GaF3(01-12) with one added GaF3 unit, ligand transfer F* + HCl → Cl* + HF, which hands Cl to the added Ga atom (originally bonded to 6 F), 2.01 nm² cell
functional: HSE06-D3(BJ)//r²SCAN+rVV10
remark: r2SCAN+rVV10 missed its lab check on barriers; a barrierless path may exist; a surface atom is also pulled from its site; the product has a lower form; the saddle may be that of another motion
overall activation barrier including product desorption (maximum energy increase from any state to a subsequent one): 1.26 eV

F/H-terminated GaN(10$\bar{1}$0) (one F per surface Ga, one H per surface N), etch step *GaF + *NH + HF(g) + HF(g) → *GaF-F + *NH-H + HF(g) (HF splitting its H-F bond over GaF and NH, with a second HF as the proton's relay), 0.99 nm² cell
functional: r²SCAN+rVV10
remark: not checked against measurements; a better way to the gas may need less; a higher saddle may lie on the way; a lower path may exist; the saddle covers only a later part of the step
overall E$_{a}$ (max. rise from any state to a later one, incl. desorption): 2.46 eV

inward diffusion of Cl at the Al-terminated (110) surface of the γ phase of TiAl, indices of the four-atom cell, 1.5 Cl atoms/nm², from its most stable site on the surface to that up to 2.15 Å deep
functional: r²SCAN+rVV10 on rescaled rev-vdW-DF2 geometries
remark: not checked against measurements; the slab may have a lower magnetic state; the saddle leads to a state with a displaced host atom
energy barrier for the entire pathway, neglecting zero-point vibrational energy: 4.33 eV

O in-diffusion at Al-terminated RuAl(100), the most weakly bound atom of an adsorbed layer of 9.8 O atoms/nm² (7 per cell), with the others left on the surface, from its most stable site on the surface to that up to 2.15 Å deep
functional: BEEF-vdW on rescaled rev-vdW-DF2 geometries
remark: not checked against measurements; the layer reconstructs the surface, and other reconstructions may be lower; a whole plane shifted sideways, so it may depend on the slab's size; the saddle leads to a state with another adatom moved
energy barrier for the entire pathway, neglecting zero-point vibrational energy: 1.07 eV

(101)-oriented alpha-cristobalite SiO$_{2}$ with a silanol number of 4.9 OH/nm2 (all single silanols), reaction O-Y(MeCp)2* + H2O → O-Y(MeCp)(OH)* + MeCpH (co-reactant's ligand exchange; following O-H* + Y(MeCp)3 → O-Y(MeCp)2* + MeCpH; the grafted Y is bonded to one O and one OH of the surface), 1.63 nm² cell
functional: rev-vdW-DF2//r²SCAN+rVV10
remark: r2SCAN+rVV10 missed its lab check on barriers; the path ends above the lowest product, and the step's own rise may be far lower
overall E$_{a}$ (max. rise from any state to a later state, incl. desorption): 1.61 eV

N migration toward the Sc-terminated (010) face of ScSi from below, axes c < a < b, the most weakly bound atom of an adsorbed layer of 5.2 N atoms/nm² (3 per cell), with the others left on the surface, from its most stable site 2.15 to 4.3 Å deep to that up to 2.15 Å deep
functional: r²SCAN+rVV10 on rescaled rev-vdW-DF2 geometries
remark: not checked against measurements
energy barrier for the entire pathway, neglecting zero-point vibrational energy: 1.28 eV

bare W(110), reaction F* + SiF3* → SiF4 (ligand's removal by a reducing agent's fragment; following SiF4 → SiF3* + F*; the grafted Si is bonded to three W of the surface), 1.13 nm² cell
functional: rev-vdW-DF2//r²SCAN+rVV10
remark: not checked against measurements; a higher saddle may lie on the way; the saddle covers only part of the step
effective energy barrier including the desorption step (largest climb from any state to any later state): 1.04 eV

InF3(01-12), ligand transfer F* + GeCl4 → Cl* + GeFCl3, which hands Cl to a top In atom (originally bonded to 6 F), 1.17 nm² cell
functional: HSE06-D3(BJ)//r²SCAN+rVV10
remark: r2SCAN+rVV10 missed its lab check on barriers; a more strongly bound state lies off this path
overall activation barrier including product desorption (maximum energy increase from any state to a subsequent one): 0.33 eV